First-principles data

Compound	Method	Remark	Activation energy for adatom exchange with a surface atom [eV]
isolated Ru adatom on Ta(110) with 25% Cu in the top layer	RPBE	not checked against measurements; the added element's arrangement is assumed	0.827